First-principles data

Calculations on trigonal Cu3Se2Te (space group P3m1) (+1% biaxial strain in the (0001) plane) with PBE yield a density of states within about 0.4 eV of the Fermi energy of 0.356 states/eV per atom.